Calculated properties

Si2CGe (Fmm2), -2.4% uniaxial strain along [001] / GFN1-xTB (tight binding) (remark: without LO-TO splitting) / highest zone-center phonon 612 cm⁻¹